{"formula": "calcite-type AlBO3", "sg": "R-3c, #167", "xc": "G₀W₀@r²SCAN", "computed minimum direct band gap (G0W0+SOC) [eV]": 9.58, "lowest direct bandgap relative to the fundamental bandgap (one-shot GW with spin-orbit interaction) [eV]": 0.13}
{"formula": "lithium scandium sulfide LiScS2", "sg": "P6_3mc, #186", "xc": "G₀W₀@r²SCAN", "computed minimum direct band gap (G0W0+SOC) [eV]": 4.45, "lowest direct bandgap relative to the fundamental bandgap (one-shot GW with spin-orbit interaction) [eV]": 0.81}